Computed values

With r2SCAN molecular dynamics, we obtain for the recoil ejection of N from the surface of initially bare Cu(110), then modified (added N: 8.4 per nm²) (kick along the outward normal to the N atom, which has 4 N-Cu bonds to the surface and is outermost, 0.72 nm² cell at 0 K, one trajectory after a recoil of 6.308 eV) a peak retarding force on the recoiling nitrogen atom of 4.34 eV/Å, an upward displacement of the N atom at maximum force of 0.80 Å, an outgoing angle θ_out measured from the normal as the N gets clear of the surface of 1 deg, a surface-parallel component of the N kinetic energy at escape of 0.00 eV, a slab kinetic energy as the N atom clears the surface of 0.32 eV and a maximum substrate atom displacement at the moment of N escape of 0.33 Å.